First-principles data

When a Li substitutional on Co in Heusler MnCo2Ge (site fraction 1/16) is calculated with PBEsol (remark: doubtful: the average over energy may be far from the value at the Fermi level itself, and can even change the other way), the spin polarisation in the vicinity of the Fermi level is 64.17 %.